{"compound": "Pd2YSi2", "space_group": "I4/mmm, #139", "system": "averaged over orientations, single crystal with fully diffuse surfaces", "method": "PBEsol + a Boltzmann size-effect model", "remark": "not checked against measurements; its bulk resistivity comes from a calculation that missed its lab check", "ρ(295 K) of a square wire, w = h = 5 nm [μΩ·cm]": 42.3, "ρ(295 K) of a square wire, w = h = 10 nm [μΩ·cm]": 29.7, "ρ(295 K) of a square wire, w = h = 20 nm [μΩ·cm]": 23.3, "ρ(295 K) of a square wire, w = h = 50 nm [μΩ·cm]": 19.6}
{"compound": "InCuPt2", "space_group": "P4/mmm, #123", "system": "(100) top surface, current along [001], single crystal with fully diffuse surfaces", "method": "r2SCAN + a Boltzmann size-effect model", "remark": "not checked against measurements; its bulk resistivity comes from a calculation that missed its lab check", "ρ(295 K) of a square wire, w = h = 5 nm [μΩ·cm]": 23.2, "ρ(295 K) of a square wire, w = h = 10 nm [μΩ·cm]": 14.4, "ρ(295 K) of a square wire, w = h = 20 nm [μΩ·cm]": 9.82}
{"compound": "C49 hafnium disilicide", "space_group": "Cmcm, #63", "system": "(101) top surface, current along [10-1], single crystal with fully diffuse surfaces", "method": "r2SCAN + a Boltzmann size-effect model", "remark": "not checked against measurements; its bulk resistivity comes from a calculation that missed its lab check", "ρ(295 K) of a square wire, w = h = 5 nm [μΩ·cm]": 39.1, "ρ(295 K) of a square wire, w = h = 10 nm [μΩ·cm]": 26.0, "ρ(295 K) of a square wire, w = h = 20 nm [μΩ·cm]": 19.3}
{"compound": "In2PdLi", "space_group": "Fm-3m, #225", "system": "averaged over orientations, single crystal with fully diffuse surfaces", "method": "PBEsol + a Boltzmann size-effect model", "remark": "not checked against measurements; its bulk resistivity comes from a calculation that missed its lab check", "ρ(295 K) of a square wire, w = h = 5 nm [μΩ·cm]": 34.5, "ρ(295 K) of a square wire, w = h = 10 nm [μΩ·cm]": 22.1, "ρ(295 K) of a square wire, w = h = 20 nm [μΩ·cm]": 15.8, "ρ(295 K) of a square wire, w = h = 50 nm [μΩ·cm]": 12.0}